monoclinic Nb<sub>11</sub>ScN<sub>20</sub>(100) surface (Pm) | DFT-r2SCAN | E<sub>surf</sub>: 0.67 J/m²
BaTaF7 (Pa-3) | r2SCAN+rVV10 | calculated band gap E<sub>g</sub>: 6.52 eV
rhombohedral In<sub>3</sub>ScO<sub>6</sub> (R3) | DFT-r2SCAN | cell volume per atom: 12.5 Å3/atom
hexagonal Ta<sub>2</sub>TiS<sub>6</sub> (P6<sub>3</sub>/mcm) | DFT-r2SCAN | bulk modulus: 37 GPa